Computed values

Formula, Symmetry, Method, CBM effective mass [m₀]
sodium tetrathiotantalate, "Fdd2, No. 43", r2SCAN, 1.60
PbSb2O6-type calcium metaantimonate, -, r2SCAN, 0.42
CaV₄O₂₀P₄, "P1̄, No. 2", r2SCAN+U, 3.30
CdSr₂I₆, "P3̄1m, No. 162", r2SCAN+rVV10, 0.53
CH₆MnN₁₀, "P2₁/c, No. 14", r2SCAN+rVV10, 3.00
Hf₂SrBa₂O₇, "I4/mmm, No. 139", r2SCAN, 1.20
Mg₄CuO₅, "C2/m, No. 12", r2SCAN, 3.80
GaNb3O9, Pmc21, r2SCAN, 1.50
AlNa₂KH₆, "R3, No. 146", r2SCAN, 0.51
strontium orthoborate, "R3̄c, No. 167", r2SCAN, 0.48
TcHfBa₂O₆, "Fm3̄m, No. 225", r2SCAN, 0.66
HfMgF₆, "Fm3̄m, No. 225", r2SCAN, 1.60
CrAgBaTe₃, "P2₁/m, No. 11", r2SCAN+rVV10, 0.88
InBa₂O₃I, "P4/nmm, No. 129", r2SCAN+rVV10, 0.39
Rh₂Li₂GeO₆, "C2/m, No. 12", r2SCAN, 2.40
Pu2I2Cl3, C2/m, r2SCAN+rVV10, 21.00
C₁₀H₁₈N₂NiO₈, "P2₁/c, No. 14", r2SCAN+rVV10, 11.00
ZrPu₂Rb₂Te₆, "C2/m, No. 12", r2SCAN+rVV10, 47.00
Ca₂SrTeO₆, "R3̄, No. 148", r2SCAN, 0.52
Ba7Ta3O15, P1, r2SCAN, 23.00
KZnMnBr5, C2/c, r2SCAN+U+rVV10, 0.40
CrSbSe₄O₁₂, "P2₁/c, No. 14", r2SCAN+U, 1.20
ThCu₂RbCl₈, "P1̄, No. 2", r2SCAN+rVV10, 20.00
YCeCl₅, "P2₁/m, No. 11", r2SCAN+U, 16.00